Computed values

Task: estimate the PBEsol result for MgAl₂Te₄ (Ama2).
Answer: average volume per atom 32 Å³ per atom

Task: estimate the r2SCAN-L result for CuGe2P3 (Imm2).
Answer: average volume per atom 19 Å³ per atom